{"formula": "tetragonal SrCa3S4", "sg": "P4/mmm", "xc": "r²SCAN", "me* in the ab plane [m₀]": 0.43, "electron effective mass along the c axis [m₀]": 0.44}
{"formula": "monoclinic C13H20O7", "sg": "P2_1", "xc": "r²SCAN+rVV10", "electron effective mass along b [m₀]": 8.4, "me* at 5° from the ab-plane normal [m₀]": 13}
{"formula": "Mo3S7Cl4", "sg": "P21/c", "xc": "r²SCAN+rVV10", "electron effective mass along the c axis [m₀]": 0.75, "electron effective mass along b [m₀]": 2.7, "conduction-band effective mass along the bc-plane normal [m₀]": 26}
{"formula": "CsCaMnCl5", "sg": "C2/c", "xc": "r²SCAN+U+rVV10", "CB effective mass me* at 20° from the a* direction [m₀]": 1.0, "electron effective mass along b [m₀]": 1.1, "electron effective mass along a direction 20° from [001] [m₀]": 1.2}
{"formula": "tetragonal Ba8H2As4O", "sg": "I4/mmm", "xc": "r²SCAN+rVV10", "me* in the ab plane [m₀]": 0.23, "electron effective mass along the c axis [m₀]": 1.7}
{"formula": "hexagonal TlTaSi3O9", "sg": "P-6c2", "xc": "r²SCAN", "me* in the ab plane [m₀]": 19, "electron effective mass along the c axis [m₀]": 1.1}
{"formula": "monoclinic Cs2Zn2Si8O19", "sg": "C2", "xc": "r²SCAN", "effective electron mass at 4° to the a direction [m₀]": 0.49, "electron effective mass along b [m₀]": 0.50, "me* at 4° from the ab-plane normal [m₀]": 0.59}
{"formula": "orthorhombic CuCoHfS4", "sg": "Imma", "xc": "r²SCAN", "electron effective mass along [100] [m₀]": 0.77, "electron effective mass along b [m₀]": 0.79, "electron effective mass along the c axis [m₀]": 0.80}
{"formula": "MnGa2S4", "sg": "I-42m", "xc": "r²SCAN", "me* in the ab plane [m₀]": 0.34, "electron effective mass along the c axis [m₀]": 0.42}
{"formula": "PbTc(PO4)2", "sg": "C2/m", "xc": "r²SCAN", "electron effective mass along the c axis [m₀]": 4.8, "electron effective mass along b [m₀]": 7.1, "conduction-band effective mass along the bc-plane normal [m₀]": 12}
{"formula": "glaserite-type Rb3LuV2O8", "xc": "r²SCAN", "me* in the ab plane [m₀]": 1.4, "electron effective mass along the c axis [m₀]": 3.2}
{"formula": "tetragonal LiTlCoF6", "sg": "P4_2nm", "xc": "r²SCAN+U", "me* in the ab plane [m₀]": 0.69, "electron effective mass along the c axis [m₀]": 0.65}
{"formula": "KMg3Pd(AsO4)3", "sg": "C2/c", "xc": "r²SCAN", "effective electron mass at 7° to the a direction [m₀]": 9.9, "electron effective mass along b [m₀]": 11, "me* at 7° from the ab-plane normal [m₀]": 29}
{"formula": "CsCmW2O8", "sg": "C2/c", "xc": "r²SCAN", "electron effective mass along [100] [m₀]": 2.2, "electron effective mass perpendicular to the ab plane [m₀]": 2.8}
{"formula": "magnesiotaaffeite-2N'2S (Mg3BeAl8O16)", "xc": "r²SCAN", "me* in the ab plane [m₀]": 0.40, "electron effective mass along the c axis [m₀]": 0.43}
{"formula": "Ba2Ir3O8", "sg": "C2/m", "xc": "r²SCAN", "electron effective mass along a direction 30° from [001] [m₀]": 2.8, "CB effective mass me* at 30° from the a* direction [m₀]": 7.5, "electron effective mass along b [m₀]": 14}
{"formula": "CaMg2MnSe4", "sg": "I4/mmm", "xc": "r²SCAN", "me* in the ab plane [m₀]": 0.34, "electron effective mass along the c axis [m₀]": 0.26}
{"formula": "orthorhombic MgGaF5", "sg": "P2_12_12_1", "xc": "r²SCAN", "electron effective mass along [100] [m₀]": 0.58, "electron effective mass along the c axis [m₀]": 0.59, "electron effective mass along b [m₀]": 0.59}
{"formula": "monoclinic RbAgFe2Cl8", "sg": "C2/m", "xc": "r²SCAN+U+rVV10", "conduction-band effective mass along the bc-plane normal [m₀]": 24, "electron effective mass along b [m₀]": 40}
{"formula": "monoclinic SnGeF6", "sg": "C2/c", "xc": "r²SCAN", "effective electron mass at 5° to the a direction [m₀]": 0.84, "me* at 5° from the ab-plane normal [m₀]": 0.96, "electron effective mass along b [m₀]": 0.97}
{"formula": "orthorhombic LiZr2N3", "sg": "Immm", "xc": "r²SCAN", "electron effective mass along [100] [m₀]": 0.23, "electron effective mass along the c axis [m₀]": 0.39, "electron effective mass along b [m₀]": 1.2}
{"formula": "monoclinic CeAcBeN3", "sg": "P2_1/m", "xc": "r²SCAN", "electron effective mass along b [m₀]": 0.58, "electron effective mass along a direction 12° from [001] [m₀]": 0.79, "CB effective mass me* at 12° from the a* direction [m₀]": 4.6}
{"formula": "monoclinic KAgBiCl5", "sg": "C2/c", "xc": "r²SCAN+rVV10", "electron effective mass along the c axis [m₀]": 0.40, "conduction-band effective mass along the bc-plane normal [m₀]": 10, "electron effective mass along b [m₀]": 43}
{"formula": "orthorhombic AuCrSnS3", "sg": "Cmcm", "xc": "r²SCAN", "electron effective mass along [100] [m₀]": 0.64, "electron effective mass along b [m₀]": 0.78, "electron effective mass along the c axis [m₀]": 6.2}
{"formula": "trigonal AgPtPuO6", "sg": "P-31c", "xc": "r²SCAN", "me* in the ab plane [m₀]": 6.8, "electron effective mass along the c axis [m₀]": 21}
{"formula": "rhombohedral K3Pu3TeS8", "sg": "R-3m", "xc": "r²SCAN+rVV10", "me* in the ab plane [m₀]": 7.1}
{"formula": "trigonal Rb3TlMn2Br8", "sg": "P-3m1", "xc": "r²SCAN+U+rVV10", "me* in the ab plane [m₀]": 2.0, "electron effective mass along the c axis [m₀]": 12}
{"formula": "Ba3B2S6", "sg": "C2/c", "xc": "r²SCAN+rVV10", "electron m* at 10° relative to [101] [m₀]": 0.68, "electron effective mass along b [m₀]": 1.2, "electron m* at 12° relative to [10−1] [m₀]": 1.3}
{"formula": "BaBeAsH", "sg": "P4/nmm", "xc": "r²SCAN", "me* in the ab plane [m₀]": 0.34, "electron effective mass along the c axis [m₀]": 0.86}
{"formula": "PaNF", "sg": "R-3m", "xc": "r²SCAN", "me* in the ab plane [m₀]": 8.1, "electron effective mass along the c axis [m₀]": 10}
{"formula": "Na3I2Br", "sg": "Immm", "xc": "r²SCAN+rVV10", "electron effective mass along b [m₀]": 0.30, "electron effective mass along the c axis [m₀]": 0.30, "electron effective mass along [100] [m₀]": 0.31}
{"formula": "monoclinic Pb2SiS4", "sg": "P2_1/c", "xc": "r²SCAN", "electron m* at 21° relative to [101] [m₀]": 0.35, "electron effective mass along b [m₀]": 0.64, "effective electron mass at 26° to the a direction [m₀]": 6.2}